Calculated properties

compound; case; theory; remark; free-surface segregation energy from an interstitial site in bulk WSi2 (negative if bound) (solute on the WSi2 fracture surface) [eV]
F in an interstitial site at the coincidence boundary between WSi2(110) (tetragonal) and SiC(111) (3C polytype, Si-terminated); one solute atom per 0.71 nm², with SiC strained -1.7% and -2.5% to fit a 4:9 surface-cell match at 0.2° rotation; r2SCAN meta-GGA; "not checked against measurements; an idealized interface, with no sites tried inside the SiC"; -7.10